- WPN3 (Amm2, No. 38), (010) biaxial strain, ε = +2%: PET-OMAD-S (machine-learned potential) energy relative to the unstrained cell 14.13 meV/atom, mean in-plane stress, positive in tension 8.350 GPa
- LaYGa2O6 (lanthanum yttrium gallium oxide) (P4/mmm, No. 123): HSE06@PBE (remark: doubtful: the pseudopotential, basis or grid may have caused an error) calculated band gap 4.81 eV
- B3 HfN: PBEsol density of states within about 0.2 eV of the Fermi level 0.317 states/eV per atom, energy relative to the P63/mmc structure 330.2 meV/atom
- Ba2SrO3 (barium strontium oxide) (P-3m1, No. 164), at p = 2 GPa: PBE (remark: without LO-TO splitting) highest zone-center phonon 404 cm-1
- ordered Sn0.5Si0.5O2 (P2, No. 3): PBEsol lattice constant a 5.752 Å, lattice constant b 4.985 Å, lattice constant c 9.320 Å, density 3.931 g/cm³, mean distance to the nearest neighbour 1.716 Å, β of the conventional cell 91.77 °
- Cs2AgYF6 (cesium silver yttrium fluoride) (Fm-3m, No. 225): PBEsol volume 19.3 Å³/atom
- SnSi7 (P21/m), -0.8% uniaxial strain along [001]: LDA volume 21.1 Å³/atom
- BiSb (P63/mmc): PBE+D3(BJ) (remark: doubtful) density of states within about 0.2 eV of the Fermi level 0.452 states/eV per atom
- intermetallic MgAl3 (Cmmm, No. 65), (001) biaxial strain, ε = -1.5%: PBE density of states within about 0.2 eV of the Fermi level 0.385 states/eV per atom, mean in-plane stress, positive in tension -1.994 GPa
- InAgRb2Cl6 double perovskite (Fm-3m, No. 225), ε_biax = -1.5% in the (001) plane, all other strains zero: r²SCAN electron effective mass 0.30 m_e
- Ga2GeSiO7 (Cm, No. 8): PBE electron effective mass 0.32 m_e
- Tl2ClI (P4/mmm): PBE (remark: without LO-TO splitting) highest zone-center phonon 67 cm-1
- L11 CuNi: revPBE (remark: doubtful: it includes the strain energy of another functional's geometry) formation energy 0.06 eV/atom
- HfSiO4 (F-43m): PBE Poisson's ratio (Hill average) 0.404, longitudinal speed of sound in a polycrystal 6.479 km/s, transverse speed of sound in a polycrystal 2.598 km/s, elastic Debye temperature 307.5 K
- CaSnZr2O6 (calcium tin zirconium oxide) (P4/mmm, No. 123): PBE density 5.068 g/cm³, mean distance to the nearest neighbour 2.238 Å, lattice constant a 4.151 Å, lattice constant c 8.314 Å, mean distance from the Sn site to its 12 nearest neighbours 2.978 Å
- ordered AlP0.5Sb0.5 (R-3m, No. 166): BLYP formation energy -0.17 eV/atom